First-principles data

Calculations on the initial uptake of Mo(C6H6)2 after the inhibitor acetic acid (100 Pa; a layer with a one-molecule gap in each cell wherever it stays) on bare Mo(110) as against amorphous SiO<sub>2</sub> with 4.1 × 10¹⁴ OH/cm² (precursor at 10 Pa) with transition-state theory on r²SCAN+rVV10 (no better than guessing on published processes) (remark: this method missed its lab check on sticking probabilities; first steps on ideal surfaces, not a film's selectivity; one patch of a glass that a learned potential made; the slab has a lower form; this approach missed its lab check on selectivity; uptake on SiO2 is rough) yield a log10 uptake rate on Mo(110) minus log10 uptake rate on SiO<sub>2</sub> at 150 °C of 19.2.